We ran r2SCAN on TiCr2CN2 (P-3m1, trigonal) and found that its rigidity modulus is 180 GPa and its modulus of elasticity in tension is 436 GPa.

When NaK2As (P63/mmc, hexagonal) is calculated with r2SCAN+rVV10, the rigidity modulus is 12 GPa and the modulus of elasticity in tension is 30 GPa.

We ran r2SCAN on AuNbN2 (R-3m) and found that its rigidity modulus is 72 GPa and its modulus of elasticity in tension is 193 GPa.

When Al3B7O12N2 (P3m1, trigonal) is calculated with r2SCAN, the rigidity modulus is 168 GPa and the modulus of elasticity in tension is 413 GPa.

We ran r2SCAN on Ga14Fe3La2 (I4mm, tetragonal) and found that its rigidity modulus is 43 GPa and its modulus of elasticity in tension is 110 GPa.

When BeScON (Pca21) is calculated with r2SCAN, the rigidity modulus is 123 GPa and the modulus of elasticity in tension is 304 GPa.

When NaLaAu2As2 (Pnnm) is calculated with r2SCAN, the rigidity modulus is 34 GPa and the modulus of elasticity in tension is 87 GPa.

We ran r2SCAN on Ca4MgNiSi2 (I4/mcm) and found that its rigidity modulus is 30 GPa and its modulus of elasticity in tension is 75 GPa.

We ran r2SCAN on Ta3Si (I-4, tetragonal) and found that its rigidity modulus is 91 GPa and its modulus of elasticity in tension is 240 GPa.

We ran r2SCAN on PdHfGe (Pnma, orthorhombic) and found that its rigidity modulus is 83 GPa and its modulus of elasticity in tension is 214 GPa.

When Cr6Ti5HfGe6 (Amm2, orthorhombic) is calculated with r2SCAN, the rigidity modulus is 88 GPa and the modulus of elasticity in tension is 212 GPa.

We ran r2SCAN on CoYGe (P4/nmm, tetragonal) and found that its rigidity modulus is 56 GPa and its modulus of elasticity in tension is 140 GPa.

When Mn2Be2Zn9As2Te10 (P3m1, trigonal) is calculated with r2SCAN+rVV10, the rigidity modulus is 26 GPa and the modulus of elasticity in tension is 67 GPa.

When ordered In0.75Ga0.25Sb (I-42m, tetragonal) is calculated with r2SCAN+rVV10, the rigidity modulus is 25 GPa and the modulus of elasticity in tension is 64 GPa.

When MoMg3N4 (C2, monoclinic) is calculated with r2SCAN, the rigidity modulus is 103 GPa and the modulus of elasticity in tension is 252 GPa.

We ran r2SCAN on Fe5Ag2NaS9 (P21, monoclinic) and found that its rigidity modulus is 14 GPa and its modulus of elasticity in tension is 38 GPa.

We ran r2SCAN+rVV10 on AgAs3 (I-42d, tetragonal) and found that its rigidity modulus is 20 GPa and its modulus of elasticity in tension is 54 GPa.

We ran r2SCAN+U on Cu4FeAl3O8 (P-3m1) and found that its rigidity modulus is 72 GPa and its modulus of elasticity in tension is 191 GPa.

When Nb16Ba3O23 (Cmmm, orthorhombic) is calculated with r2SCAN, the rigidity modulus is 108 GPa and the modulus of elasticity in tension is 273 GPa.

We ran r2SCAN on Be13Fe2B (R-3m, rhombohedral) and found that its rigidity modulus is 134 GPa and its modulus of elasticity in tension is 309 GPa.

We ran r2SCAN on BaNdCuO2(BO3) (P4bm) and found that its rigidity modulus is 63 GPa and its modulus of elasticity in tension is 161 GPa.

When PdV3Sb4 (Cmcm, orthorhombic) is calculated with r2SCAN, the rigidity modulus is 43 GPa and the modulus of elasticity in tension is 111 GPa.

We ran r2SCAN on GaFe (Pnma, orthorhombic) and found that its rigidity modulus is 35 GPa and its modulus of elasticity in tension is 97 GPa.

We ran r2SCAN on bcc Fe (Im-3m, cubic) and found that its rigidity modulus is 66 GPa and its modulus of elasticity in tension is 177 GPa. In experiments on it, the shear modulus is 81.6 GPa (bcc) and the Young's modulus is 210 GPa (welded).